{"compound": "cubic ZrSi", "space_group": "#221", "method": "HSE06", "remark": "doubtful: it includes the strain energy of another functional's geometry", "relative total energy (Cmcm phase taken as zero) [meV/atom]": 731.1}